DFT results

formula & theory & Si-I separation at the saddle point for the dissociating bond [Å] & abs(ν_imag) at the TS, rigid slab [1/cm] & Q_ads^TS (Bader, net) [e] & zero-point vibrational energy correction to the forward reaction barrier [eV] \\
\hline
dissociation of adsorbed SiI₂OH into SiIOH* and I* on Si-terminated t-MoSi₂(112) (tetragonal) & rev-vdW-DF2 & 2.88 & 7 & -0.35 & 0.01 \\
SiF₂I(a) → SiF₂(a) + I(a) on the Si-terminated (111) face of NiSi₂ & rev-vdW-DF2 & 2.68 & 31 & -0.12 & -0.02 \\